First-principles data

crystal, space group, case, functional, remark, result
zinc-blende indium phosphide, F-43m, "P-Mg pair (PIn–MgIn), charge -1, C1 symmetry, local vibrational mode: the 4th highest of 14 found about its light atoms", r2SCAN meta-GGA, further local modes may be missing; may lie within the host's longitudinal optical band, harmonic frequency 353 cm^-1; harmonic vibrational wavenumber after ²⁴Mg → ²⁶Mg substitution of the defect Mg atom 349 cm^-1
OsAl, Pm-3m, "free-standing 1.48 nm thick (110) film, 7 atomic layers, 300 K, current along [1-10]", PBEsol + non-self-consistent spin-orbit coupling on rescaled r²SCAN geometries, not checked against measurements, ballistic conductance per width G/W at -0.2 eV relative to the Fermi level 16.5 G₀/nm; ballistic conductance per width G/W at -0.1 eV relative to the Fermi level 16.3 G₀/nm; ballistic conductance per width G/W at +0.1 eV relative to the Fermi level 14.6 G₀/nm; ballistic conductance per width G/W at +0.2 eV relative to the Fermi level 13.9 G₀/nm
"W(NtBu)2(NMe2)2 adsorbed on Si(111), with one Cl on each top Si atom", -, "coverage 0.65 per nm², intact", r²SCAN+rVV10, "the gap nearly closes, so it's sensitive to the cell and method", deformation energy of the substrate 0.00 eV; adsorbate contribution to the deformation energy 0.02 eV; interaction energy of adsorbate and substrate frozen in their adsorbed geometries -0.65 eV; non-local van der Waals contribution to the adsorption energy -0.53 eV
ruthenium (Ru), P6_3/mmc, "Ti_Ru–S_Ru defect pair, 96-site supercell, 3.75 Å apart, on lattice sites 4.27 Å apart, sharing 3 host neighbours", r2SCAN meta-GGA, this method missed its lab check on indium's pairs in Cu and Ag, binding energy (positive for attraction) -0.020 eV
gaseous InCl(NH2)2, -, name: diamidochloroindium, binary-encounter-Bethe (BEB) theory on G0W0 levels//ωB97X-D3(BJ), not checked against measurements, electron energy at the peak of the ionisation cross section 76 eV
beta-silicon nitride, -, "Y at the Si position (YSi), charge -2, spin 1/2, about Cs symmetry, nucleus: Si with 4 N at 1.72 to 1.73 Å, 7.54 Å from the atom with the most spin", HSE06 hybrid DFT, this charge is never the stable one; the isotropic part lacks core polarization, ²⁹Si isotropic hyperfine coupling constant -10.2 MHz; anisotropic ²⁹Si hyperfine constant b (A∥ = a + 2b) -0.55 MHz
w-aluminum nitride, -, "Ti-Si pair (TiAl–SiAl), in its lowest form at each charge", DD-r²SCAN, not checked against measurements, "relaxation volume of the defect with charge 0 3.7 Å3; biaxial strain coefficient of the formation energy, (001) plane, tensile strain positive, charge state q = 0 -154 meV/%; minimum ∂E_form/∂ε over orientations, uniaxial tension along [100] with lateral relaxation, charge state 0 -76 meV/%; strain derivative of the defect formation energy for uniaxial stress along [100] (tensile strain positive), charge state 0, maximum over defect orientations -43 meV/%"
H abstraction from CH3OH* forming CH2OH* and H* on Rh(111) functionalized with 1.9 acac per nm², -, "1.57 nm² cell, acac: acetylacetonate", harmonic transition-state theory on optB88-vdW//rev-vdW-DF2, "the same calculation in rev-vdW-DF2 missed its lab check on clean surfaces' barriers; the barrier may be too high, as the path starts above the reactants' lowest state; any barrier to entering the layer is left out", "log10 of the reactive sticking coefficient at 300 °C, neglecting site blocking by the layer -1.7"
SiO2/4H-SiC stack with (0001) and (000-1) interfaces, -, Si atom (bonded to 3 O at 1.61 to 1.81 Å and 1 Si at 2.59 Å; 2.2 Å from the defect's centre; 2.0 Å into the amorphous SiO2 from the interface at the Si face (0001) of 4H-SiC) at an O vacancy with added 2 H (charge +2; 1.2 Å into the amorphous SiO2 from the interface at the Si face (0001) of 4H-SiC) in a stack, HSE06 ΔSCF, atoms' shifts narrowly missed their lab check; one small model of the interface; the passivant doesn't stay bonded at the defect; the frozen core made Si's shifts 12% too large in test molecules; includes this model's interface dipole, Si 2p core-level shift relative to the mean binding energy inside defect-free 4H-SiC 3.11 eV
amorphous In-Ga-Zn oxide (In:Ga:Zn = 1:4:1), -, "O atom (bonded to 2 In and 1 Ga; 2.65 Å from the defect) at an O vacancy holding two H (charge +2; as one H on metal and a hydroxyl; the missing O was bonded to 3 Ga; nearest metals Ga at 1.5 Å, Zn at 2.9 Å, Ga at 3.0 Å, Ga at 3.0 Å and Ga at 3.0 Å)", r2SCAN meta-GGA, "not checked against measurements; a learned potential made the glass; includes a lasting rearrangement of the glass; without the cell's charged background, about 0.2 eV higher per unit of positive charge; with the core hole its sign may differ", initial-state O 1s core-level binding energy shift relative to the O average in the defect-free film 0.00 eV; change in the atom's initial-state O 1s binding energy on introducing the defect 0.30 eV
reaction W(CH3)* → W* + CH3* on Si-terminated tetragonal WSi2(112) precovered with 4.8 CH per nm², -, 1.24 nm² cell, harmonic transition-state theory on RPBE//rev-vdW-DF2, "the surface itself rearranges; only an estimate, as no saddle converged", log10 of the forward rate coefficient in s⁻¹ at 200 °C -4.7; log10 of the forward rate coefficient in s⁻¹ at 300 °C -1.8; log10 of the forward rate coefficient in s⁻¹ at 400 °C 0.2
β-Ga2O3, C2/m, "Hg on Ga's site, charge +1, spin 1, on the Ga site with 6 O at a mean 2.00 Å, about Cs symmetry, nucleus: Ga with 6 O at 1.92 to 2.08 Å, 3.14 Å from the atom with the most spin, mean of 2 alike", r²SCAN on HSE06 geometries, -, nuclear quadrupole coupling constant (NQCC) of gallium-69 5.16 MHz; net spin within the atom's Voronoi cell -0.003 electrons
Ru(CO)3···HF precursor complex on the gas-phase oxidative-addition pathway to RuHF(CO)3, -, singlet, ωB97X-D3(BJ), -, F–H separation for the bond that undergoes scission in the reaction 0.94 Å; Mayer bond order of the reaction's scissile F–H bond 0.92; ruthenium–fluorine distance for the bond that the reaction forms 2.31 Å; ruthenium-fluorine bond order from Mayer analysis for the bond that the reaction forms 0.15; ruthenium–hydrogen distance for the bond that the reaction forms 2.71 Å; ruthenium-hydrogen bond order from Mayer analysis for the bond that the reaction forms 0.00
the reaction cyclo[CCCCHCH]* → CCHCHCC* on Al-terminated D023-ZrAl3(110), -, -, harmonic transition-state theory on rev-vdW-DF2, this method missed its lab check on barriers, log10 of the forward rate coefficient in s⁻¹ at 200 °C 3.8; log10 of the forward rate coefficient in s⁻¹ at 300 °C 5.5; log10 of the forward rate coefficient in s⁻¹ at 400 °C 6.6; lg(k_rev/s⁻¹) at 300 °C 6.8
rutile SnO2, P42/mnm, "Ga on Sn's site next to N on O's site, charge +4, C1 symmetry, local vibrational mode: the 4th highest of 4 found about its light atoms, in a phonon gap", r2SCAN meta-GGA, "its lab check passed, but had no case like this", change in harmonic vibrational frequency on ¹⁵N labelling of the ¹⁴N atom of the defect -2.9 cm^-1; ¹⁶O → ¹⁸O isotope shift of the harmonic frequency for an O atom 1.27 Å from the defect N atom -4.8 cm^-1
gas-phase dissociation PdF(acac)⁻ → PdF + acac⁻, -, acac: acetylacetonato, ωB97M-V//ωB97X-D3(BJ), not checked against measurements, D(0 K) 2.17 eV